Calculated properties

TiMoReS₆ (P3m1, #156) by DFT-LDA => electronic density of states near the Fermi level (within about 0.2 eV) 0.499 states/eV per atom, largest on-site spin moment 0.001 Bohr magnetons
tellurobismuthite (bismuth(III) telluride), +0.8% uniaxial strain along [0001] by HSE06+D3 => calculated smallest valence-to-conduction band gap at the same k-point 0.874 eV, orientationally averaged effective hole mass (harmonic average) 0.189 m₀, E(ε) − E(0) 0.225 meV/atom, uniaxial stress σ (positive in tension) 0.217 GPa [expt.: unstrained Bi2Te3 (R-3m): smallest direct gap = 0.18 eV, hole mass = 0.21 m_e (300 K)]
Mo2S2SeTe, sheet, +2.4% biaxial strain in its plane by r2SCAN meta-GGA (remark: doubtful) => E_vac − E_VBM 5.78 eV
S (sulphur) (P3₂21, #154) by HSE06+D3 => calculated smallest valence-to-conduction band gap at the same k-point 3.638 eV, orientationally averaged effective hole mass (harmonic average) 1.642 m₀
CuTa₂Sb₃ (P4̄m2, #115) by MACE-MPA-0 (machine-learned potential) => mean atomic volume 19.6 Å3/atom
ZrNb₂SiC₄ (P3m1, #156) by MACE-MPA-0 (machine-learned potential) => Voigt–Reuss–Hill shear modulus 39.95 GPa, polycrystalline Young's modulus (Hill) 110.6 GPa, elastic constant C11 216.5 GPa, elastic constant C12 120.6 GPa, elastic constant C13 138.8 GPa, elastic constant C33 209.1 GPa
ordered MgZr₀.₅Ti₀.₅O₃ (P4/mmm, #123) by revTPSS => mean atomic volume 12.6 Å3/atom
W₅Ag₃ (C2/m, #12) by WC => ΔHf 0.63 eV per atom
Li₆PO₅I (F4̄3m, #216) by BEEF-vdW => strong optical absorption onset E_onset at 10 μm⁻¹ 6.157 eV, spectral reflectance at 589 nm 8.581 %, refractive index n (λ = 589 nm) 1.829, imaginary part of the refractive index at 589 nm 0.000, refractive index n (λ = 193 nm) 2.620, imaginary part of the refractive index at 193 nm 0.332
Fe₃CoNi₈ (Cmmm, #65), +0.5% biaxial strain in the (001) plane by HSE06 hybrid DFT => mean atomic volume 11.3 Å3/atom
Li₃UO₄ (P2/c, #13) by DFT (PBEsol) => net magnetic moment μ 0.12 μB per atom
Ti₄MnCu₃ (P4/mmm, #123) by r2SCAN meta-GGA => mean atomic volume 14.0 Å3/atom